Simulation summary

gaseous XeF4, name: xenon tetrafluoride by binary-encounter-Bethe (BEB) theory on Hartree-Fock orbitals with an ωB97M-V threshold (remark: not checked against measurements) => total electron-impact ionization cross section at 200 eV 6.71 Å², total electron-impact ionization cross section at 500 eV 4.45 Å², total electron-impact ionization cross section at 1000 eV 2.84 Å²
In-doped rocksalt AlN with 33.3% of the cation sites substituted, 0 GPa, Al32In16N48 quasirandom supercell, single configuration by HSE06 on r²SCAN+rVV10 geometries (remark: not checked against measurements) => highest filled level relative to the wurtzite phase's (aligned at the anions) 0.58 eV, lowest empty level relative to the wurtzite phase's (aligned at the anions) 1.14 eV
cubic Y2O3 (Ia-3), F on O's site next to N on O's site, in its lowest form at each charge by HSE06 hybrid DFT (remark: the pair may not be bound; the supercell may bias an open shell's anisotropy; not checked against measurements) => transition level above the valence band top at a hydrostatic volume change of -1.5% (+3/+1) 1.480 eV, transition level above the valence band top at a hydrostatic volume change of +1.5% (+3/+1) 1.535 eV, transition level above the valence band top at -2% biaxial strain in the (001) plane in the most favourable orientation (+3/+1) 1.528 eV, transition level above the valence band top at +2% biaxial strain in the (001) plane in the most favourable orientation (+3/+1) 1.530 eV, transition level above the valence band top at -1% strain under uniaxial stress along [110] in the most favourable orientation (+3/+1) 1.523 eV, transition level above the valence band top at +1% strain under uniaxial stress along [110] in the most favourable orientation (+3/+1) 1.513 eV
clean NiAl(110), C atom (bonded to H and 2 C; one of 4 alike) of intact adsorbed MgCp2, coverage 1.08 × 10¹⁴ cm⁻² by r²SCAN ΔSCF on r²SCAN+rVV10 geometries (remark: its lab check passed, but had no case like this; partly dissociated, with a bond stretched by over 18%) => core-level C 1s binding energy (from the Fermi level, calibrated to one measured line) 283.89 eV
reaction Ru(cod)(CO)3(g) + 2 CH3CH(CH3)OH(g) → Ru(s) + 2 CH3C(CH2)OH(g) + 4 C2H4(g) + 3 CO(g), cod: 1,5-cyclooctadiene by RPBE//rev-vdW-DF2 (remark: this method missed its lab check, putting depositions too far uphill) => electronic reaction energy 4.67 eV, reaction free energy with each gas at 1 bar (200 °C) -0.60 eV, reaction free energy with each gas at 1 bar (300 °C) -1.59 eV, reaction free energy with each gas at 1 bar (400 °C) -2.56 eV
tetragonal (P42/nmc) phase of HfO2 doped with Y on 18.8% of cation sites, with 4.69% of the O sites vacant for charge compensation, 0 GPa, Hf26Y6O61 quasirandom supercell, single configuration by r2SCAN meta-GGA (remark: not checked against measurements; the tetragonal cell is distorted, and is tetragonal only on average; nearer to cubic than to tetragonal) => mean optical permittivity 4.55
amorphous phase of In-Ga-Zn-O with 5:1:6 cation stoichiometry, O atom (bonded to 3 In; 3.49 Å from the defect) at an O vacancy holding two H (charge +2; as one H on metal and a hydroxyl; the missing O was bonded to 3 In; nearest metals In at 2.0 Å, In at 2.3 Å, In at 2.6 Å, In at 2.9 Å and In at 3.3 Å) by r2SCAN meta-GGA (remark: not checked against measurements; a learned potential made the glass; without the cell's charged background, about 0.2 eV higher per unit of positive charge; with the core hole its sign may differ) => initial-state O 1s binding-energy shift (relative to its element's mean in the defect-free film) -0.17 eV, initial-state O 1s binding-energy shift (relative to the same atom without the defect) 0.07 eV
RuAl(110)/TiN(111) CSL heterointerface (N-terminated TiN) with interstitial H, lowest-energy site, one solute atom per 1.64 nm², 13:21 surface unit cell match, twist angle 11.3°, TiN strain 1.7% and -1.2% by r2SCAN meta-GGA (remark: an idealized interface, with no sites tried inside the TiN) => shortest H-Ru distance from the solute 1.68 Å, shortest H-Al distance from the solute 1.82 Å, shortest H-N distance from the solute 2.15 Å, Bader charge of the H solute -0.36 e, Voronoi volume of the H solute 7.9 Å³